Computed values

## the reaction Ru(C6H6)(chd)* → Ru(chd)* + C6H6* on Ru(10-15) precovered with 5.9 O per nm², 1.69 nm² cell, chd: 1,3-cyclohexadiene
harmonic transition-state theory on r²SCAN+rVV10//rev-vdW-DF2 results
remark: the same calculation in rev-vdW-DF2 missed its lab check on clean surfaces' barriers; the layer rearranges into a higher form than its reference, and a lower one may exist; an adsorbate's ring lies on the surface, and has nearly left its metal; the search may have missed a lower arrangement of the layer; may be too fast, as any rise to the separated fragments isn't counted
log10 of the forward rate coefficient in s⁻¹ at 200 °C: 9.4
log10 of the forward rate coefficient in s⁻¹ at 300 °C: 10.0
log10 of the forward rate coefficient in s⁻¹ at 400 °C: 10.5

## elementary step Ir(cyclo[CCHCHCHCH])(ads) → Ir(ads) + cyclo[CCHCHCHCH](ads) on the Ir(211) surface
harmonic transition-state theory on rev-vdW-DF2 results
remark: this method missed its lab check on barriers; an adsorbate's ring lies on the surface, and has nearly left its metal
log10 of the forward rate coefficient in s⁻¹ at 200 °C: -1.5
log10 of the forward rate coefficient in s⁻¹ at 300 °C: 1.1
log10 of the forward rate coefficient in s⁻¹ at 400 °C: 2.9

## the reaction CH2NH* → CH2* + NH* on Al/Ru-terminated RuAl(110)
harmonic transition-state theory on r²SCAN+rVV10//rev-vdW-DF2 results
remark: the same calculation in rev-vdW-DF2 missed its lab check on barriers; the slab's lower magnetic state isn't used
log10 of the forward rate coefficient in s⁻¹ at 200 °C: 1.3
log10 of the forward rate coefficient in s⁻¹ at 300 °C: 3.5
log10 of the forward rate coefficient in s⁻¹ at 400 °C: 5.0
log₁₀(k_−1/s⁻¹), reverse step, per site with θ = 1 for each reacting adsorbate, T = 300 °C: -2.1
log₁₀ of the surface reaction probability per collision from the gas phase at 300 °C: 0.0

## Co(CO)3(NO)* → Co(CO)3* + NO* on the (100) face of CoSi, Co/Si-terminated, with 5.1 CH3 nm⁻² preadsorbed, supercell area of 1.17 nm²
harmonic transition-state theory on r²SCAN+rVV10//rev-vdW-DF2 results
remark: the same calculation in rev-vdW-DF2 missed its lab check on clean surfaces' barriers; the surface itself rearranges; the layer rearranges into a higher form than its reference, and a lower one may exist; an adsorbed state may be short-lived; the barrier may be too high, as the path starts above the reactants' lowest state; the saddle has no imaginary mode on a rigid slab; the slab's lower magnetic state isn't used; may be too fast, as any rise to the separated fragments isn't counted; further bonds break past the saddle
log10 of the forward rate coefficient in s⁻¹ at 200 °C: 4.6
log10 of the forward rate coefficient in s⁻¹ at 300 °C: 6.0
log10 of the forward rate coefficient in s⁻¹ at 400 °C: 6.9

## CH3C(CH3)NCCH3(ads) → CH3C(CH3)N(ads) + CH3C(ads) on Ni2Al3(10-11) with Al termination
harmonic transition-state theory on RPBE//rev-vdW-DF2 results
log10 of the forward rate coefficient in s⁻¹ at 200 °C: 2.9
log10 of the forward rate coefficient in s⁻¹ at 300 °C: 4.9
log10 of the forward rate coefficient in s⁻¹ at 400 °C: 6.4
log₁₀(k_−1/s⁻¹), reverse step, per site with θ = 1 for each reacting adsorbate, T = 300 °C: -8.3

## cyclo[CCHCHCHCH](ads) → cyclo[CCCHCHCH](ads) + H(ads) on Si/Ti-terminated TiSi2(131) (C54 structure, axes a < b < c)
harmonic transition-state theory on RPBE//rev-vdW-DF2 results
log10 of the forward rate coefficient in s⁻¹ at 200 °C: 2.9
log10 of the forward rate coefficient in s⁻¹ at 300 °C: 4.7
log10 of the forward rate coefficient in s⁻¹ at 400 °C: 6.0
log₁₀(k_−1/s⁻¹), reverse step, per site with θ = 1 for each reacting adsorbate, T = 300 °C: 5.7

## the reaction SiICH3* → SiCH3* + I* on Si-terminated HfSi(210) (axes b < c < a)
harmonic transition-state theory on RPBE//rev-vdW-DF2 results
log10 of the forward rate coefficient in s⁻¹ at 200 °C: 10.4
log10 of the forward rate coefficient in s⁻¹ at 300 °C: 10.8
log10 of the forward rate coefficient in s⁻¹ at 400 °C: 11.1
log₁₀(k_−1/s⁻¹), reverse step, per site with θ = 1 for each reacting adsorbate, T = 300 °C: 11.3

## MoF5* → MoF4* + F* on Mo(110) already carrying 10.7 × 10¹⁴ Si adatoms/cm², supercell area of 1.12 nm²
harmonic transition-state theory on optB88-vdW//rev-vdW-DF2 results
remark: the same calculation in rev-vdW-DF2 missed its lab check on clean surfaces' barriers; a ligand has nearly left the adsorbed molecule; may be too fast, as any rise to the separated fragments isn't counted
log10 of the forward rate coefficient in s⁻¹ at 200 °C: 11.9
log10 of the forward rate coefficient in s⁻¹ at 300 °C: 12.0
log10 of the forward rate coefficient in s⁻¹ at 400 °C: 12.0

## elementary step SiH3CH3* → SiH2CH3* + H* on the Si termination of Mo3Si(110) at 17.0 nm⁻² O precoverage, supercell area of 1.35 nm²
harmonic transition-state theory on optB88-vdW//rev-vdW-DF2 results
remark: the same calculation in rev-vdW-DF2 missed its lab check on clean surfaces' barriers; the surface itself rearranges; the layer rearranges into a lower form than its reference; it may split as it lands; the layer has a lower arrangement that the search missed; counts from the reactant's rearranged layer; the top may be too high, as its layer is in a higher form than the reactant's; the search may have missed a lower arrangement of the layer; may include a further rebuilding of the surface
log10 of the forward rate coefficient in s⁻¹ at 200 °C: 2.9
log10 of the forward rate coefficient in s⁻¹ at 300 °C: 4.6
log10 of the forward rate coefficient in s⁻¹ at 400 °C: 5.8

## reaction Co(iPr-amd)* → Co(CH3CH(CH3)NC(CH2)NCH(CH3)CH3)* + H* on Co/Si-terminated CoSi2(110), iPr-amd: N,N'-diisopropylacetamidinate
harmonic transition-state theory on optB88-vdW//rev-vdW-DF2 results
remark: the same calculation in rev-vdW-DF2 missed its lab check on barriers; a much lower path may exist
log10 of the forward rate coefficient in s⁻¹ at 200 °C: -5.1
log10 of the forward rate coefficient in s⁻¹ at 300 °C: -2.1
log10 of the forward rate coefficient in s⁻¹ at 400 °C: 0.0
log₁₀(k_−1/s⁻¹), reverse step, per site with θ = 1 for each reacting adsorbate, T = 300 °C: 2.4

## SiHCl2–Cl bond-breaking step SiHCl3* → SiHCl2* + Cl* on Si-terminated t-MoSi2(112) with 1.8 C6H6 nm⁻² preadsorbed, supercell area of 1.65 nm²
harmonic transition-state theory on RPBE//rev-vdW-DF2 results
remark: a lower path may have been missed; the saddle is mainly another motion than the bond's breaking; the reactant is unbound in this method, so this means little
log10 of the forward rate coefficient in s⁻¹ at 200 °C: 5.4
log10 of the forward rate coefficient in s⁻¹ at 300 °C: 6.6
log10 of the forward rate coefficient in s⁻¹ at 400 °C: 7.4

## reaction Rh(EtCp)(cod)* → Rh(EtCp)* + cod* on Rh(211), cod: 1,5-cyclooctadiene
harmonic transition-state theory on RPBE//rev-vdW-DF2 results
remark: an adsorbate's ring lies on the surface, and has nearly left its metal; the barrier may be far too high, as the path may not begin at the reactant's lowest pose; DFT didn't follow the whole path; the reactant is unbound in this method, so this means little
log10 of the forward rate coefficient in s⁻¹ at 200 °C: 8.4
log10 of the forward rate coefficient in s⁻¹ at 300 °C: 9.1
log10 of the forward rate coefficient in s⁻¹ at 400 °C: 9.6